Calculated properties

amorphous In-Ga-Zn oxide (In:Ga:Zn = 1:3:6), O atom (bonded to 1 Ga and 3 Zn; 3.62 Å from the defect) at an O vacancy (charge +2; the missing O was bonded to 1 Ga and 3 Zn; nearest metals Zn at 2.3 Å, Zn at 2.5 Å, Zn at 2.6 Å, Ga at 2.8 Å and Zn at 3.2 Å) | r²SCAN (remark: such values missed their lab check; a learned potential made the glass; includes a lasting rearrangement of the glass) | C_Q(¹⁷O): 1.83 MHz | quadrupole asymmetry parameter η: 0.68